First-principles data

SevenNet-l3i5 (machine-learned potential) run on Mg2SnGeO6 (C2/m) (remark: without LO-TO splitting) finished: highest Γ-point phonon frequency = 655 cm⁻¹
PET-OMAD-S (machine-learned potential) run on ordered AlP0.5As0.5 (P3m1, No. 156), +2.4% biaxial strain in the (0001) plane (remark: without LO-TO splitting) finished: highest Γ-point phonon frequency = 399 cm⁻¹
DFT-r2SCAN run on HgZn3S2Se2 (Amm2) (remark: without LO-TO splitting) finished: highest Γ-point phonon frequency = 297 cm⁻¹
B3LYP run on LuMoO4Cl (P-1) (remark: without LO-TO splitting) finished: highest Γ-point phonon frequency = 973 cm⁻¹
DFT-r2SCAN run on InScGe2O7 (C2) (remark: without LO-TO splitting) finished: highest Γ-point phonon frequency = 1002 cm⁻¹
DFT-PBEsol run on Cu3MgB (P63/mmc, No. 194) (remark: without LO-TO splitting) finished: highest Γ-point phonon frequency = 570 cm⁻¹
DFT-HSE06 run on K2S2O5 (P21/m), -2.25% biaxial strain in the (001) plane (remark: without LO-TO splitting) finished: highest Γ-point phonon frequency = 1228 cm⁻¹
DFT-PBEsol run on Na2LaScSeS3 (Pm), +2% biaxial strain in the (010) plane, other dimensions held (remark: without LO-TO splitting) finished: highest Γ-point phonon frequency = 265 cm⁻¹
rVV10 run on MoCl6 (P-31m, No. 162), at 1.5 GPa (remark: without LO-TO splitting) finished: highest Γ-point phonon frequency = 374 cm⁻¹
DFT-HSE06 run on Al2GaSc3N6 (P3m1, No. 156) (remark: without LO-TO splitting) finished: highest Γ-point phonon frequency = 802 cm⁻¹
DFT-HSE06 run on SnSe2 (I-42d), -1.5% uniaxial strain along [110] (remark: without LO-TO splitting) finished: highest Γ-point phonon frequency = 247 cm⁻¹
optPBE-vdW run on HfTe2 (P63mc, No. 186) (remark: without LO-TO splitting) finished: highest Γ-point phonon frequency = 177 cm⁻¹